Simulation summary

We ran PW91 on Si2GeSn (P3m1, no. 156) (remark: doubtful: it includes the strain energy of another functional's geometry) and found that its energy of formation is 0.13 eV per atom.
We ran MACE-MPA-0 (machine-learned potential) on an ultrathin sheet of Sn3HfS6Se2 and found that its energy of formation is -0.63 eV per atom.
When BiSnSbS4 (R3m, no. 160) is calculated with rev-vdW-DF2, the energy of formation is -0.45 eV per atom.
When HfTiN (Cmmm) is calculated with PBEsol, the energy of formation is -1.43 eV per atom.